When orthorhombic CsIr3O6 (No. 63) is calculated with r2SCAN meta-GGA, the calculated band gap is 0.00 eV. We ran HSE06 hybrid DFT on orthorhombic ZnInAsTe (No. 31) and found that its calculated band gap is 1.24 eV. When monoclinic MgSi2B12 (No. 8) is calculated with HSE06 hybrid DFT, the calculated band gap is 1.59 eV. When monoclinic Fe2Cr4O15 (No. 5) is calculated with r2SCAN+U+rVV10, the calculated band gap is 1.93 eV.